amorphous SiO2 with 4.1 OH per nm², etch step (*O)Si(OH)3 + H2O(g) → *OH + Si(OH)4(g) (H2O breaking the last Si-O back bond; once the site has reacted with 2 H2O), at the Si that starts bonded to O at 1.62, O at 1.63, O at 1.63 and O at 1.63 Å, whose 1.63 Å bond breaks, 1.45 nm² cell | r²SCAN+rVV10 (remark: one patch of a glass that a learned potential made; one site of one small amorphous model; the surface is metastable, as it has a lower form; charges from the smooth valence density) | Bader charge of the reacting Si atom at the transition state: 3.22 e | Bader charge of the reacting H atom at the transition state: 0.66 e